Compound, Case, Method, Remark, Result
amorphous Ga-Zn oxide (Ga:Zn = 5:1), "Ga atom (bonded to 4 O; 3.76 Å from the defect) at interstitial H (charge +1; as a hydroxyl; nearest metals Ga at 2.5 Å, Ga at 2.5 Å, Ga at 2.8 Å, Zn at 3.1 Å and Zn at 3.3 Å)", DFT-r2SCAN, such values missed their lab check; a learned potential made the glass, C_Q (e²qQ/h) of ⁷¹Ga 9.6 MHz; quadrupolar asymmetry 0.88
"indium gallium oxide (amorphous, 1 In per 5 Ga)", "Ga atom (bonded to 4 O at 1.83 to 1.86 Å), defect-free, quenched sample 7", HSE06 on r²SCAN geometries, such values missed their lab check; a learned potential made the glass, C_Q (e²qQ/h) of ⁷¹Ga 17.1 MHz
amorphous Ga2O3, "Ga atom (bonded to 4 O; 2.63 Å from the defect) at interstitial H (charge -1; as H on metal; nearest metals Ga at 1.5 Å, Ga at 2.6 Å, Ga at 2.6 Å, Ga at 2.7 Å and Ga at 3.4 Å)", LAK on r²SCAN geometries, such values missed their lab check; a learned potential made the glass; usually not the lowest form at this charge, C_Q (e²qQ/h) of ⁷¹Ga -17.6 MHz